DFT results

With HSE06, we obtain for As-site Sb (SbAs) in As1 P1 Sc2 [P4/mmm] (substituted fraction x = 1/8) (remark: doubtful: it includes the strain energy of another functional's geometry) a substitutional energy of 1.49 eV.
Calculations on Ge-site Al (AlGe) in Ga2 Ge1 Na2 Se6 [Fdd2] (substituted fraction x = 1/4) with r²SCAN+rVV10 yield a substitutional energy of -0.68 eV.
Calculations on In-site Cd (CdIn) in Co2 In1 Y1 [Pmma] (substituted fraction x = 1/8) with r²SCAN+rVV10 (remark: doubtful: it includes the strain energy of another functional's geometry) yield a substitutional energy of 0.24 eV.
With PET-OMat-S+D3(BJ) (machine-learned potential), we obtain for Zn substituting for Ga in In3GaSe4 [P3m1] (1 in 4) a substitutional energy of 0.34 eV.
Calculations on Bi-site Pd (PdBi) in Bi1 O2 Y2 [I4/mmm] (substituted fraction x = 1/5) with PBEsol yield a substitutional energy of 1.13 eV.
With r2SCAN, we obtain for Ag-site Mg (MgAg) in Ag1 Pt6 Sn1 [P4/mmm] (substituted fraction x = 1/4) a substitutional energy of -2.68 eV.
With SevenNet-0 (machine-learned potential), we obtain for Si-site Ge (GeSi) in Al1 Ca1 Si1 [I4_1md] (substituted fraction x = 1/10) a substitutional energy of -0.22 eV.
Calculations on Nb-site Sb (SbNb) in C1 N4 Nb1 Ta4 [P3m1] (substituted fraction x = 1/4) with r2SCAN yield a substitutional energy of 5.37 eV.